compound	functional	interfacial cleavage energy [J/m^2]	work of adhesion (capped at twice the metal surface energy) [J/m^2]	contact angle θ [°]	vertical distance across the interface [Å]
interface between Li (110) and TiAl-ended Ti<sub>3</sub>AlC (001)	r2SCAN+rVV10	1.76	1.10	0	2.18
interface between La (111) and Ti<sub>2</sub>N (101)	r2SCAN+rVV10	2.49	1.70	0	2.10